r2SCAN+U predicts that Sr$_{3}$Ni$_{2}$O$_{6}$ (space group I4/mmm) has a N_4d(E$_{F}$) of Sr in states/(eV·Sr atom) of 0.024, a N_3d(E$_{F}$) of Ni in states/(eV·Ni atom) of 0.32 and a N_2p(E$_{F}$) of O in states/(eV·O atom) of 0.37.
r2SCAN gives Ag2In6Sn (space group C2/m) a N_4d(E$_{F}$) of Ag in states/(eV·Ag atom) of 0.057, a N_5s(E$_{F}$) of In in states/(eV·In atom) of 0.14, a N_5p(E$_{F}$) of In in states/(eV·In atom) of 0.30, a N_5s(E$_{F}$) of Sn in states/(eV·Sn atom) of 0.078 and a N_5p(E$_{F}$) of Sn in states/(eV·Sn atom) of 0.27.
r2SCAN gives BaPdZn3 (space group Pm-3m) a N_5d(E$_{F}$) of Ba in states/(eV·Ba atom) of 1.03, a N_4d(E$_{F}$) of Pd in states/(eV·Pd atom) of 0.12 and a N_3d(E$_{F}$) of Zn in states/(eV·Zn atom) of 0.004.
r2SCAN predicts that Ni$_{2}$CuGa (space group P4/mmm) has a N_3d(E$_{F}$) of Ni in states/(eV·Ni atom) of 0.35, a N_3d(E$_{F}$) of Cu in states/(eV·Cu atom) of 0.066, a N_4s(E$_{F}$) of Ga in states/(eV·Ga atom) of 0.076 and a N_4p(E$_{F}$) of Ga in states/(eV·Ga atom) of 0.14.